Computed values

We ran MACE-MPA-0 (machine-learned potential) on intermetallic Ti₃TaIn₂ [P4/mmm] and found that its E_form is -0.14 eV per atom.
When the tin zinc selenide SnZn₃Se₄ [R3m] is calculated with HSE06, the E_form is -0.66 eV per atom.
We ran GGA-PBEsol on intermetallic TaRh₂Ni [P4/mmm] and found that its E_form is -0.54 eV per atom.
When intermetallic PtZn₂Ga [P6₃/mmc] is calculated with r2SCAN+SOC, the E_form is -0.45 eV per atom.
We ran PET-OMAD-S (machine-learned potential) on Mg₄STe₃ [R3m] and found that its E_form is -0.93 eV per atom.
When Ti4Pt4Pb3Si [Amm2] is calculated with r²SCAN, the E_form is -0.73 eV per atom.
When intermetallic BaCaGa [P4/nmm] is calculated with HSE06, the E_form is -0.30 eV per atom.
We ran MACE-MPA-0 (machine-learned potential) on the indium bismuth sulfide InBiS₃ [Pnma] and found that its E_form is -0.46 eV per atom.
When Ta2PdAuAl2 [C2/m] is calculated with r2SCAN+rVV10, the E_form is -0.38 eV per atom.
We ran HSE06 on the silver copper lead telluride Ag₂CuPbTe₄ [I4̄2m] and found that its E_form is -0.12 eV per atom.
When Zr3In [P63/mmc] is calculated with mBEEF, the E_form is -0.30 eV per atom.
We ran MACE-MPA-0 (machine-learned potential) on intermetallic HfPt₂Ni [P4/mmm] and found that its E_form is -0.94 eV per atom.
When the yttrium palladium zinc silicide Y₃PdZn₃Si₂ [P6̄2m] is calculated with r²SCAN, the E_form is -0.76 eV per atom.
When the magnesium mercury cadmium sulfide MgHg₂Cd₂S₅ [Imm2] is calculated with r2SCAN+SOC, the E_form is -0.76 eV per atom.
We ran MACE-MPA-0 (machine-learned potential) on intermetallic AlPd₂Cu [Fm3̄m] and found that its E_form is -0.63 eV per atom.
When Mg4PdGa [I422] is calculated with PET-OMat-S (machine-learned potential), the E_form is -0.36 eV per atom.
When intermetallic Ni₂Ag₅ [C2/m] is calculated with r²SCAN, the E_form is 0.22 eV per atom.
When the potassium sodium zirconium oxide KNaZr₂O₆ [Cm] is calculated with rev-vdW-DF2, the E_form is -2.69 eV per atom.
We ran r²SCAN on Cd₆MgSeTe₆ [R3m] and found that its E_form is -0.67 eV per atom.
When Ge₃S₈Sn [P4̄] is calculated with GGA-PBEsol, the E_form is -0.34 eV per atom.
When Al7As4Sb3 [R3m] is calculated with GGA-PBEsol, the E_form is -0.26 eV per atom.
When SSe₄Zn₅ [R3m] is calculated with r²SCAN, the E_form is -0.87 eV per atom.
When the magnesium indium gallium oxide MgIn₃Ga₂O₈ [Imm2] is calculated with GGA-PBEsol, the E_form is -1.79 eV per atom.
We ran PBEsol+D3(BJ) on S₃SeSn₂ [R3̄m] and found that its E_form is -0.54 eV per atom.
We ran rev-vdW-DF2 on the chromium aluminum gallium carbide Cr₆Al₂GaC₃ [C2/m] (remark: doubtful: it includes the strain energy of another functional's geometry) and found that its E_form is -0.12 eV per atom.
When Na2SbInTe4 [P2/m] is calculated with GGA-PBEsol, the E_form is -0.48 eV per atom.
When Cu₂MgS₂Se₂Si [Fmm2] is calculated with GGA-PBEsol, the E_form is -0.63 eV per atom.
We ran rVV10 on Hg4Br5ClI2 [Fmm2] and found that its E_form is -0.63 eV per atom.
We ran r2SCAN+SOC on Ag₂GeMgS₂Te₂ [Fmm2] and found that its E_form is -0.44 eV per atom.
We ran HSE06 on the thallium cadmium fluoride Tl₂CdF₄ [I4/mmm] and found that its E_form is -2.00 eV per atom.
We ran PET-MAD-S 1.6 (machine-learned potential) on the indium gallium arsenide In₃GaAs₄ [Pmm2] and found that its E_form is -0.38 eV per atom.
We ran LDA on the indium aluminum nitride In₃Al₂N₅ [I4̄m2] and found that its E_form is -0.76 eV per atom.